Task: estimate the DFT-r2SCAN result for CrH6Lu2 (#225).
Answer: average volume per atom 8.7 Å³/atom